At the DD-PBE0 on HSE06 geometries level, a missing Mg atom in magnesium oxide (charge 0, spin 1, about D4h symmetry, nucleus: Mg with 6 O at 2.01 to 2.23 Å, 2.23 Å from the atom with the most spin, mean of 2 alike) (remark: HSE06, which gave the structure, may spread the hole too far; the isotropic part lacks core polarization) shows an A$_{iso}$(²⁵Mg) of 2.52 MHz and an anisotropic ²⁵Mg hyperfine coupling constant b (A∥ = a + 2b) of -0.49 MHz.
At the r2SCAN on HSE06 geometries level, a pair made of a Mg-on-In substitution and a F-on-O substitution in cubic indium oxide (charge +1, spin 1/2, on the In site with 6 O at a mean 2.18 Å, about C1 symmetry, nucleus: Mg with 5 O at 2.07 to 2.22 Å and 1 F at 2.14 Å, part of the defect, 2.22 Å from the atom with the most spin) (remark: the isotropic part lacks core polarization) shows an A$_{iso}$(²⁵Mg) of 1.66 MHz and an anisotropic ²⁵Mg hyperfine coupling constant b (A∥ = a + 2b) of -0.16 MHz.